r²SCAN ΔSCF on r²SCAN+rVV10 geometries run on fluorinated m-HfO2(-111) at a coverage of 18.3 F atoms nm⁻², surface Hf atom (bonded to 3 O and 4 F, and to C of the adsorbate; 2.2 Å below the adsorbate-free surface's top heavy atom) beside intact adsorbed AlEt3, at a coverage of 0.76/nm² (remark: its lab check passed, but had no case like this; the surface is metastable, as it has a lower form; partly dissociated, with a bond stretched by over 18%; a bond of the surface opens; less sure for a transition metal in a compound) finished: initial-state part of the Hf 4f7/2 shift (relative to the substrate's own line) = 0.50 eV